formula, space group, functional, result
Ti₄Sr₃BaO₁₂, P4/mmm, r²SCAN, density 5.36 g/cm3; energy relative to competing phases 3 meV atom⁻¹; cohesive energy 6.45 eV per atom
LuLaTe₄, P4mm, r2SCAN+rVV10, density 7.65 g/cm3; energy relative to competing phases 86 meV atom⁻¹; cohesive energy 4.53 eV per atom; DOS at the Fermi level 0.16 per eV per atom